First-principles data

formula & symmetry & theory & electronic density of states near the Fermi level (within about 0.4 eV) [states/eV per atom] & Voigt–Reuss–Hill shear modulus [GPa] & isotropic Young's modulus in the Voigt–Reuss–Hill (VRH) scheme [GPa] & maximum phonon frequency at Γ (simulation cell) [cm⁻¹] & largest local magnetic moment (spin contribution) [μB] & Hill-averaged Poisson ratio \\
\hline
AlCrRh$_{4}$Ga$_{2}$ & No. 123 & GGA-PBEsol & 0.554 & 86.38 & 228.7 & 326.1 & 2.724 & 0.324 \\